At the optB88-vdW on rev-vdW-DF2 geometries level, an ordered monolayer of the thiol C11H25NS (R-SH → RS* + ½ H2, R = 11-aminoundecyl) on (111) face of bare nickel (surface density 3.85 molecules per nm², 1 in each cell) (remark: not checked against measurements; uncertain by about 0.2 μB) shows a change in spin moment of the ferromagnetic slab upon adsorption of -0.3 μB per molecule. According to HSE06-D3(BJ)//r2SCAN+rVV10 with a ωB97M-V cluster correction, the etch step (*Ge)(*Si)(*SiH)GeF + HF(g) → (*Ge)(*SiH)GeF2 + *SiH (HF breaking the Ge-Si back bond) on Si0.5Ge0.5(100)-(2×1), with one H on each dimer atom (at the Ge that starts bonded to F at 1.77, Si at 2.40, Si at 2.46 and Ge at 2.44 Å, whose 2.40 Å bond breaks, 1.22 nm² cell) (remark: r2SCAN+rVV10 missed its lab check on barriers; one random arrangement of the alloy) has an E(TS) − E(adsorbed reactants) of 2.10 eV, an E(TS) − E(separated reactants) of 1.57 eV and a ΔE‡_rev of 1.65 eV. According to rev-vdW-DF2, Ru(Me-amd)2(CO)2 adsorbed on Ru(0001) precovered with 7.5 O per nm² (1.59 nm² cell, Me-amd: N,N'-dimethylacetamidinate) has a minimum Ru-Ru bond length between adsorbate and surface of 2.76 Å, a nearest surface Ru distance from adsorbate N of 2.13 Å, a nearest surface Ru distance from adsorbate H of 1.95 Å, a nearest surface Ru distance from adsorbate C of 2.12 Å, a longest C-N bond length in the adsorbate of 1.49 Å and a maximum C-C bond length within the adsorbate of 1.51 Å. At the LAK on r2SCAN geometries level, an O atom (bonded to 2 In, 1 Ga and 1 Zn; to 1 In, 1 Ga and 1 Zn without the defect; 2.71 Å from the defect) at an O vacancy (charge +2; the missing O was bonded to 1 In and 2 Ga; nearest metals Ga at 1.7 Å, In at 2.3 Å, Ga at 2.9 Å, Ga at 3.0 Å and In at 3.5 Å) in In-Ga-Zn oxide (amorphous, 3:2:1 metal atomic ratio) (remark: such values missed their lab check; a learned potential made the glass; the sign means little, as η is near 1) shows a ¹⁷O quadrupolar coupling constant C_Q of -4.27 MHz. According to r2SCAN on HSE06 geometries, a complex of F replacing N and As replacing N in wurtzite GaN [P6₃mc, #186] (charge +1, spin 1/2, about C1 symmetry, nucleus: Ga with 3 N at 1.92 to 1.94 Å, 2.9 Å from the atom with the most spin) (remark: this charge is never the stable one; the isotropic part lacks core polarization; in a test radical the isotropic part was over 25% off the all-electron value) has an isotropic hf interaction constant a of ⁶⁹Ga of 351 MHz and a Ga-69 dipolar hyperfine constant A_dip (A∥ = A_iso + 2A_dip) of 40.5 MHz. At the collision-limit rate theory on ωB97M-V//ωB97X-D3(BJ) level, the gas-phase ligand exchange ScCp2Cl + SiH3N(CH3)2 → Sc(N(CH3)2)Cp2 + SiH3Cl (remark: not checked against measurements; no saddle was found, and the real rate may be far lower) shows an upper bound on log10(k_∞/cm³ molecule⁻¹ s⁻¹) at 100 °C of -24.2, an upper bound on log10(k_∞/cm³ molecule⁻¹ s⁻¹) at 200 °C of -21.5, an upper bound on log10(k_∞/cm³ molecule⁻¹ s⁻¹) at 300 °C of -19.7 and an upper bound on log10(k_∞/cm³ molecule⁻¹ s⁻¹) at 400 °C of -18.4. According to r2SCAN+rVV10 on rev-vdW-DF2 geometries, an ordered monolayer of the alcohol C4H10O (R-OH → RO* + H*, R = butyl, H* on a surface anion) on bare monoclinic ZrO2(-111) (remark: not checked against measurements; a small difference, which magnifies errors; at one density or more, protons moved, so the layer isn't quite the equation's product) has a differential reaction energy per molecule from 2.25 to 4.51 molecules/nm² (negative = favorable) of -1.4 eV. At the rev-vdW-DF2 level, the reaction IrCp(CO)2(g) + 1/2 H2(g) → Ir(s) + CpH(g) + 2 CO(g) (remark: this method missed its lab check, putting depositions too far uphill) shows a reaction energy (electronic) of 1.17 eV, a ΔG_rxn (200 °C, each gas at 1 bar) of 0.04 eV, a ΔG_rxn (300 °C, each gas at 1 bar) of -0.18 eV and a ΔG_rxn (400 °C, each gas at 1 bar) of -0.40 eV. According to LAK on r2SCAN geometries, an O atom (bonded to 4 In; 2.78 Å from the defect) at interstitial H (charge +1; as a hydroxyl; nearest metals In at 2.4 Å, In at 2.7 Å, In at 2.7 Å, In at 2.8 Å and In at 2.8 Å) in In₂O₃ in the amorphous phase (remark: such values missed their lab check; a learned potential made the glass) has a ¹⁷O quadrupolar coupling constant C_Q of 3.37 MHz. At the rev-vdW-DF2 level, CH₂NCHCH* dissociation to CHCHN* + CH₂* on Ni₂Al₃(101̄1)-Al shows a N-C bond length in the transition state (breaking bond) of 2.11 Å, a magnitude of the imaginary frequency at the transition state in the rigid-slab approximation of 404 1/cm, a net Bader charge on the adsorbate in the activated complex of -2.88 e and a zero-point energy correction to the forward activation energy of -0.13 eV. At the r2SCAN meta-GGA level, Cd replacing Ge in rutile GeO₂ [P4₂/mnm, #136] (most stable configuration of each charge state) (remark: not checked against measurements) shows an algebraically smallest eigenvalue of P_ij, the elastic dipole tensor, in the -2 charge state with E_F at the valence-band edge (positive if the crystal expands) of 16.3 eV, a middle eigenvalue of the elastic dipole tensor, charge state -2, E_F at the valence band maximum (positive for lattice expansion) of 30.1 eV and a largest principal value of the elastic dipole tensor in charge state -2 with the Fermi level at the VBM (positive for lattice expansion) of 30.5 eV. According to HSE06 ΔSCF, an added C atom (bonded to 2 O at 1.25 to 1.30 Å and 1 In at 2.17 Å; 0.4 Å into the amorphous Al2O3 from the interface) at C on O's site with added H (charge +5; 0.7 Å into the amorphous In3GaZn2O8 from the interface) in a stack of a-Al₂O₃-coated a-In₃GaZn₂O₈ (remark: atoms' shifts narrowly missed their lab check; one small model of the interface; includes a wider rearrangement of the stack; an unsure alignment; atoms move off their sites) has a core-level C 1s binding energy (on a scale that puts the mean O 1s line of the amorphous Al2O3 at 531 eV, calibrated to one measured line of each element) of 288.54 eV.